DFT results

At the r2SCAN level, BaF4Ge [Amm2] shows a mean electron effective mass of 0.66 m_e. According to r2SCAN, Al3InO8Zn2 [R-3m] has a mean electron effective mass of 0.33 m_e.